Computed values

hybrid DFT (HSE06) predicts that CsAl5Sb4Te2 in I-4m2 has a calculated minimum direct band gap of 1.73 eV and a calculated E_g^SOC of 1.54 eV.
hybrid DFT (HSE06) gives chalcopyrite MgSnAs2 in I-42d a calculated minimum direct band gap of 1.30 eV.
DFT (r2SCAN) gives Ba2TaSb3 in Pnma a calculated minimum direct band gap of 0.96 eV.
r2SCAN+U predicts that SrNiSi2O6 in C2/c has a calculated minimum direct band gap of 4.54 eV.
hybrid DFT (HSE06) gives Sr8Sn2Se3S in C2/m a calculated minimum direct band gap of 0.85 eV and a calculated E_g^SOC of 0.80 eV.
hybrid DFT (HSE06) gives Li3PaSe4 in P2/c a calculated minimum direct band gap of 2.30 eV and a calculated E_g^SOC of 2.12 eV.
hybrid DFT (HSE06) gives Dy6H8O3Cl4 in P3m1 (remark: 4f levels left out) a calculated minimum direct band gap of 2.91 eV.
hybrid DFT (HSE06) predicts that Cr3Mo2O12 in Pbcn has a calculated minimum direct band gap of 3.21 eV.
HSEsol gives Ba6Bi5AuCl30 in P-1 a calculated minimum direct band gap of 2.07 eV, a calculated E_g^SOC of 2.07 eV, a crystallographic density D_x of 3.84 g cm⁻³ and an energy relative to competing phases of 54 meV atom⁻¹.
hybrid DFT (HSE06) gives Dy2CF2 in R-3m (remark: 4f levels left out) a calculated minimum direct band gap of 1.88 eV.
r2SCAN+U predicts that Ca2Ni5O12 in P-1 has a calculated minimum direct band gap of 1.33 eV.
DFT (r2SCAN) gives α-TaO(PO4) a calculated minimum direct band gap of 4.79 eV.